Computed values

ScPdAg [I4mm], (100) surface, 8.5 Å film by mBEEF (remark: doubtful) => near-Fermi-level density of states (DOS, window half-width ≈ 0.2 eV) 0.476 states/eV per atom
HfTaMn2(110) [#123], 4.3 Å slab by DFT-LDA => work function φ 3.98 eV
LuIrSn [P-62m], (10-10) surface, 12.9 Å film by r2SCAN meta-GGA => E_surf 1.54 J m-2
CoAu3Cu2Sn6 [C2/m], (100) surface, 6.5 Å film by DFT (PBEsol) => near-Fermi-level density of states (DOS, window half-width ≈ 0.2 eV) 0.560 states/eV per atom
NbMoSe4 [#51] by GFN1-xTB (tight binding) => mean atomic volume 18.9 Å^3/atom
SrPb3V2O8 [#38] by DFT (PBEsol) => mean atomic volume 13.2 Å^3/atom
K3YB2O6 [#58], S(O) center (site 2 of 2), substituted fraction x = 1/24 by r2SCAN meta-GGA => substitution energy 3.26 eV
YWO4 [#65], Vac(O)^{0} center (3-fold site), 24-site supercell by r2SCAN meta-GGA => near-Fermi-level density of states (DOS, window half-width ≈ 0.4 eV) 0.245 states/eV per atom